Computed values

formula	space group	system	method	Seebeck coefficient α for a doping density of 1e+18/cm³ at 300 K [μV/K]	Seebeck coefficient α for a doping density of 1e+19/cm³ at 300 K [μV/K]	Seebeck coefficient α for a doping density of 1e+20/cm³ at 300 K [μV/K]	Seebeck coefficient α for a doping density of 1e+21/cm³ at 300 K [μV/K]
As2STe2	P-1	free holes	HSE06 + SOC	496	300	122	32